Calculated properties

According to PET-MAD-S 1.6 (machine-learned potential), HfZr2N3 (space group No. 164) (remark: without LO-TO splitting) has a highest zone-center phonon frequency of 501 cm-1.